Calculated properties

Formula	System	Theory	Remark	Result
amorphous Ga-Zn oxide (Ga:Zn = 1:5)	Zn atom (bonded to 4 O; 3.07 Å from the defect) at interstitial H (charge -1; as a hydroxyl; nearest metals Zn at 2.2 Å, Zn at 2.4 Å, Zn at 2.4 Å, Zn at 2.4 Å and Zn at 2.8 Å)	HSE06 on r2SCAN geometries	such values missed their lab check; a learned potential made the glass; it may ionize in a larger cell; metals trap two of the electrons, and in HSE06 such forms are almost never as stable as charge +1; includes a lasting rearrangement of the glass	⁶⁷Zn quadrupolar coupling constant C_Q 15.9 MHz
amorphous gallium zinc oxide with an atomic Ga:Zn ratio of 2:1	Zn atom (bonded to 4 O; 3.38 Å from the defect) at an O vacancy with two H 3.4 and 5.8 Å away (charge +2; as one H on metal and a hydroxyl; the missing O was bonded to 2 Ga and 1 Zn; the metals nearest to the vacant site are Ga at 1.7 Å, Ga at 2.0 Å, Zn at 2.2 Å, Ga at 3.3 Å and Zn at 3.4 Å)	LAK on r2SCAN geometries	such values missed their lab check; a learned potential made the glass; includes a lasting rearrangement of the glass	⁶⁷Zn quadrupolar coupling constant C_Q 15.0 MHz
amorphous phase of In-Ga-Zn-O with 1:1:4 cation stoichiometry	Zn atom (bonded to 4 O; 3.82 Å from the defect) at an O vacancy holding one H (charge +1; as H on metal; the missing O was bonded to 1 In, 1 Ga and 2 Zn; nearest metals Ga at 1.8 Å, Zn at 2.0 Å, In at 2.5 Å, Zn at 2.6 Å and Ga at 3.2 Å)	DFT-r2SCAN	such values missed their lab check; a learned potential made the glass	⁶⁷Zn quadrupolar coupling constant C_Q -26.6 MHz; asymmetry parameter η of the electric field gradient tensor 0.44
amorphous gallium zinc oxide with an atomic Ga:Zn ratio of 1:1	Zn atom (with a share of the trapped electrons; neighbours O at 1.93, 2.08 and 2.11 Å; nearest metal Ga at 2.39 Å; 1.62 Å from the defect) at an O vacancy with one H 2.4 Å away (charge -1; as H on metal; the missing O was bonded to 1 Ga and 2 Zn; the metals nearest to the vacant site are Ga at 1.4 Å, Zn at 1.6 Å, Zn at 1.7 Å, Ga at 3.3 Å and Ga at 3.4 Å)	DFT-r2SCAN	such values missed their lab check; a learned potential made the glass; metals trap two of the electrons	⁶⁷Zn quadrupolar coupling constant C_Q -27.4 MHz; asymmetry parameter η of the electric field gradient tensor 0.32
amorphous indium zinc oxide with an atomic In:Zn ratio of 1:5	Zn atom (bonded to 4 O; 3.14 Å from the defect) at an O vacancy holding two H (charge +2; as one H on metal and a hydroxyl; the missing O was bonded to 4 Zn; nearest metals Zn at 1.9 Å, Zn at 2.0 Å, Zn at 2.2 Å, Zn at 2.4 Å and Zn at 2.7 Å)	HSE06 on r2SCAN geometries	such values missed their lab check; a learned potential made the glass	⁶⁷Zn quadrupolar coupling constant C_Q 22.7 MHz
amorphous indium zinc oxide with an atomic In:Zn ratio of 1:2	Zn atom (bonded to 4 O; 3.19 Å from the defect) at an O vacancy (charge +2; the missing O was bonded to 3 In and 1 Zn; nearest metals In at 2.2 Å, Zn at 2.2 Å, In at 2.5 Å, In at 2.5 Å and Zn at 3.2 Å)	HSE06 on r2SCAN geometries	such values missed their lab check; a learned potential made the glass; includes a lasting rearrangement of the glass	⁶⁷Zn quadrupolar coupling constant C_Q -20.0 MHz
amorphous phase of In-Ga-Zn-O with 2:1:2 cation stoichiometry	Zn atom (bonded to 4 O; 3.93 Å from the defect) at an O vacancy (charge 0; the missing O was bonded to 2 In and 2 Ga; nearest metals In at 1.9 Å, Ga at 2.1 Å, Ga at 2.2 Å, In at 2.4 Å and Zn at 2.9 Å)	LAK on r2SCAN geometries	such values missed their lab check; a learned potential made the glass; it may ionize in a larger cell; the sign means little, as η is near 1	⁶⁷Zn quadrupolar coupling constant C_Q 22.3 MHz
amorphous In-Ga-Zn oxide (In:Ga:Zn = 2:1:3)	Zn atom (bonded to 4 O at 1.94 to 2.04 Å), defect-free, quenched sample 4	DFT-r2SCAN	such values missed their lab check; a learned potential made the glass	⁶⁷Zn quadrupolar coupling constant C_Q -21.2 MHz; asymmetry parameter η of the electric field gradient tensor 0.45
amorphous phase of In-Ga-Zn-O with 5:1:6 cation stoichiometry	Zn atom (neighbours O at 1.95, 1.97 and 1.98 Å; H at 1.66 Å; nearest metal Zn at 2.92 Å; 1.66 Å from the defect) at an O vacancy holding two H (charge +2; as one H on metal and a hydroxyl; the missing O was bonded to 1 In and 2 Zn; nearest metals Zn at 1.9 Å, Zn at 2.0 Å, In at 2.2 Å, Zn at 2.7 Å and Zn at 3.1 Å)	HSE06 on r2SCAN geometries	such values missed their lab check; a learned potential made the glass	⁶⁷Zn quadrupolar coupling constant C_Q 12.1 MHz; asymmetry parameter η of the electric field gradient tensor 0.73
amorphous indium zinc oxide with an atomic In:Zn ratio of 1:1	Zn atom (bonded to 4 O; 3.20 Å from the defect) at an O vacancy (charge 0; the missing O was bonded to 3 In; nearest metals In at 2.0 Å, In at 2.3 Å, In at 2.6 Å, Zn at 3.2 Å and Zn at 3.3 Å)	DFT-r2SCAN	such values missed their lab check; a learned potential made the glass; it may ionize in a larger cell	⁶⁷Zn quadrupolar coupling constant C_Q 22.1 MHz; asymmetry parameter η of the electric field gradient tensor 0.68
amorphous InGaZnO₄ quenched at 3 K/ps	Zn atom (bonded to 5 O at 1.92 to 2.17 Å), quenched structure 6, no defects	HSE06 on r2SCAN geometries	such values missed their lab check; a learned potential made the glass; the sign means little, as η is near 1	⁶⁷Zn quadrupolar coupling constant C_Q -14.6 MHz
amorphous phase of In-Ga-Zn-O with 3:2:1 cation stoichiometry	Zn atom (neighbours O at 1.95, 1.98, 2.16 and 2.28 Å; H at 1.77 Å; nearest metal In at 3.10 Å; 1.77 Å from the defect) at interstitial H (charge -1; as H on metal; nearest metals Zn at 1.8 Å, In at 1.8 Å, In at 2.7 Å, Zn at 3.3 Å and Zn at 3.3 Å)	DFT-r2SCAN	such values missed their lab check; a learned potential made the glass; usually not the lowest form at this charge	⁶⁷Zn quadrupolar coupling constant C_Q -25.4 MHz; asymmetry parameter η of the electric field gradient tensor 0.56
amorphous phase of In-Ga-Zn-O with 1:1:2 cation stoichiometry	Zn atom (bonded to 4 O at 1.86 to 2.01 Å), quenched structure 8, no defects	DFT-r2SCAN	such values missed their lab check; a learned potential made the glass	⁶⁷Zn quadrupolar coupling constant C_Q -17.8 MHz; asymmetry parameter η of the electric field gradient tensor 0.70
amorphous gallium zinc oxide with an atomic Ga:Zn ratio of 1:2	Zn atom (bonded to 4 O; to 5 O without the defect; 3.34 Å from the defect) at interstitial H (charge -1; as H on metal; nearest metals Zn at 1.7 Å, Zn at 1.8 Å, Zn at 2.7 Å, Zn at 3.0 Å and Zn at 3.3 Å)	DFT-r2SCAN	such values missed their lab check; a learned potential made the glass; usually not the lowest form at this charge; includes a lasting rearrangement of the glass	⁶⁷Zn quadrupolar coupling constant C_Q 18.9 MHz; asymmetry parameter η of the electric field gradient tensor 0.11
amorphous phase of In-Ga-Zn-O with 3:1:1 cation stoichiometry	Zn atom (bonded to 4 O; 3.32 Å from the defect) at an O vacancy with one H 2.1 Å away (charge -1; as H on metal; the missing O was bonded to 1 In and 3 Zn; the metals nearest to the vacant site are Zn at 1.6 Å, Zn at 1.9 Å, In at 2.0 Å, Zn at 2.7 Å and Zn at 3.3 Å)	DFT-r2SCAN	such values missed their lab check; a learned potential made the glass; it may ionize in a larger cell; metals trap two of the electrons, and in HSE06 such forms are almost never as stable as charge +1	⁶⁷Zn quadrupolar coupling constant C_Q -12.6 MHz; asymmetry parameter η of the electric field gradient tensor 0.79
amorphous phase of In-Ga-Zn-O with 5:1:3 cation stoichiometry	Zn atom (bonded to 4 O; 2.63 Å from the defect) at an O vacancy (charge +2; the missing O was bonded to 2 In and 2 Zn; nearest metals Zn at 2.4 Å, In at 2.6 Å, Zn at 2.6 Å, In at 2.7 Å and In at 3.3 Å)	LAK on r2SCAN geometries	such values missed their lab check; a learned potential made the glass; includes a lasting rearrangement of the glass	⁶⁷Zn quadrupolar coupling constant C_Q 26.3 MHz
amorphous phase of In-Ga-Zn-O with 2:1:1 cation stoichiometry	Zn atom (bonded to 5 O; to 4 O without the defect; 3.57 Å from the defect) at an O vacancy holding one H (charge -1; as H on metal; the missing O was bonded to 3 In and 1 Zn; nearest metals In at 1.8 Å, In at 2.1 Å, Zn at 2.2 Å, In at 2.3 Å and Ga at 3.2 Å)	HSE06 on r2SCAN geometries	such values missed their lab check; a learned potential made the glass; it may ionize in a larger cell; metals trap two of the electrons, and in HSE06 such forms are almost never as stable as charge +1	⁶⁷Zn quadrupolar coupling constant C_Q -31.6 MHz
amorphous In-Zn oxide (In:Zn = 2:1)	Zn atom (bonded to 4 O; 3.94 Å from the defect) at an O vacancy holding one H (charge +1; as H on metal; the missing O was bonded to 2 In and 1 Zn; nearest metals Zn at 1.8 Å, In at 2.1 Å, In at 2.6 Å, In at 3.7 Å and Zn at 3.8 Å)	HSE06 on r2SCAN geometries	such values missed their lab check; a learned potential made the glass; includes a lasting rearrangement of the glass	⁶⁷Zn quadrupolar coupling constant C_Q 33.8 MHz
amorphous phase of In-Ga-Zn-O with 1:4:1 cation stoichiometry	Zn atom (bonded to 5 O at 1.96 to 2.26 Å), quenched structure 8, no defects	DFT-r2SCAN	such values missed their lab check; a learned potential made the glass	⁶⁷Zn quadrupolar coupling constant C_Q -28.6 MHz; asymmetry parameter η of the electric field gradient tensor 0.21
amorphous indium zinc oxide with an atomic In:Zn ratio of 1:3	Zn atom (bonded to 4 O at 1.93 to 2.00 Å), quenched structure 7, no defects	HSE06 on r2SCAN geometries	such values missed their lab check; a learned potential made the glass	⁶⁷Zn quadrupolar coupling constant C_Q 17.7 MHz